DFT results

3C-SiC [F-43m], P on Si's site next to P on Si's site by HSE06 -> total spin moment for q = +2 0 μB
monoclinic HfO2 [P21/c], vacancy of Hf next to interstitial Li by HSE06 (remark: the host may rearrange around v_Hf–Li_i(+2); a lower state of v_Hf–Li_i(+2) may be missing) -> total spin moment for q = +2 1 μB